Computed values

r²SCAN+rVV10 run on single Mo adatom on the Ir(111) surface finished: distance to the nearest Ir atom (at its lowest site) = 2.35 Å, height above the clean surface's outermost atom (at its lowest site) = 1.74 Å, Bader charge (at its lowest site) = 0.83 e, magnitude of its Hirshfeld spin moment (at its lowest site) = 0.00 μB, energy in the hcp hollow less that in the fcc hollow = -0.222 eV